Simulation summary

[optB88-vdW//r2SCAN+rVV10] W(110) (clean surface), reaction Ta(NMe2)5 → Ta(NMe2)4* + NMe2* (Ta(NMe2)5 = pentakis(dimethylamido)tantalum) at a full inhibitor layer of aniline (bound by aniline → C6H6N* + ½ H2; 2.7 per nm²), less one molecule per cell,, 1.48 nm² supercell (remark: not checked against measurements; a product has no bond to the surface, and might desorb): ΔE, separated reactants → adsorbed products = -0.39 eV
[transition-state theory on rev-vdW-DF2//r2SCAN+rVV10] F-covered TiN(111) with all sites of the next N plane occupied by F, MoO2Cl2 adsorbed, in-plane cell area 0.93 nm², pressure of the gas 10 Pa (remark: not checked against measurements; includes a rearrangement of the surface): log10 θ_mol,eq (fractional, non-reactive) at 250 °C = -13.7
[r2SCAN+rVV10] Ru(0001) (clean surface), reaction C4H11O3Si* + H2O → Si(nBu)(OH)3 + OH* at a full inhibitor layer of butyltrihydroxysilane (bound by Si(nBu)(OH)3 → SiC4H11O3* + ½ H2; 5.1 per nm²), 1.57 nm² supercell (remark: this method missed its lab check on layers' densities and losses; a lower path may exist): TS energy relative to separated reactants = 0.54 eV
[r2SCAN+rVV10] amorphous MoO3 with 4.1 OH per nm² (a model of molybdenum's native oxide), carrying the product of Ru(chd)(CO)3 → Ru(chd)(CO)2* + CO, reaction Ru(chd)(CO)2* + H2 → RuH(CO)2(chd·H)*, 1.46 nm² supercell (remark: not checked against measurements; one patch of a glass that a learned potential made; the precursor's own reaction is doubtful): ΔE, separated reactants → adsorbed products = -0.48 eV